[SevenNet-l3i5 (machine-learned potential)] KB2AsO6 (space group R-3): lowest q = 0 optical phonon frequency ν_opt (minus sign if imaginary) = 116.6 1/cm
[DFT (PBEsol)] Si2N2O (space group Cmc21), +3.38% shear strain between [001] and [100]: lowest q = 0 optical phonon frequency ν_opt (minus sign if imaginary) = 177.6 1/cm, mean high-frequency relative permittivity = 3.408, directionally averaged long-wavelength refractive index = 1.846; vs experiment: unstrained Si2N2O (sinoite, Cmc21): refractive index = 1.855 (at 589 nm, middle principal value)
[hybrid DFT (HSE06)] MgHg2Zn3Te6 (space group P3m1), -3.6% uniaxial strain along [0001]: lowest q = 0 optical phonon frequency ν_opt (minus sign if imaginary) = 16.92 1/cm
[DFT (PBEsol)] Fe₂Ba₃S₆ (space group I4/mmm, No. 139) (remark: not the ground state): lowest q = 0 optical phonon frequency ν_opt (minus sign if imaginary) = 41.92 1/cm
[hybrid DFT (HSE06)] Bi₂In₃ (space group P-3m1, No. 164): lowest q = 0 optical phonon frequency ν_opt (minus sign if imaginary) = 37.77 1/cm
[DFT (PBEsol)] Cd₃BeS₂Te₂ (space group Cm, No. 8): lowest q = 0 optical phonon frequency ν_opt (minus sign if imaginary) = 27.87 1/cm
[DFT (r2SCAN)] ordered InP₀.₄Sb₀.₆ (space group I-4m2, No. 119): lowest q = 0 optical phonon frequency ν_opt (minus sign if imaginary) = 36.01 1/cm
[SevenNet-0 (machine-learned potential)] InGa3NAs3 (space group Pm), +3% biaxial strain in the (010) plane, other dimensions held: lowest q = 0 optical phonon frequency ν_opt (minus sign if imaginary) = -58.77 1/cm
[DFT (PBEsol)] ordered Ti₁.₅Hf₀.₅Cu (space group P4/mmm, No. 123): lowest q = 0 optical phonon frequency ν_opt (minus sign if imaginary) = 88.23 1/cm
[DFT (r2SCAN)] Rb2MgCdF6 (space group Fm-3m): lowest q = 0 optical phonon frequency ν_opt (minus sign if imaginary) = 86.76 1/cm, orientation-averaged phonon thermal conductivity at 300 K = 2.535 W m⁻¹ K⁻¹, mean phonon thermal conductivity κ_ph at 300 K, excluding phonon-isotope scattering = 2.550 W m⁻¹ K⁻¹
[SevenNet-l3i5 (machine-learned potential)] Sn₂YLa (space group Amm2, No. 38): lowest q = 0 optical phonon frequency ν_opt (minus sign if imaginary) = 50.37 1/cm
[SevenNet-0 (machine-learned potential)] HfPb₆O₈ (space group Fm-3m, No. 225): lowest q = 0 optical phonon frequency ν_opt (minus sign if imaginary) = -206.1 1/cm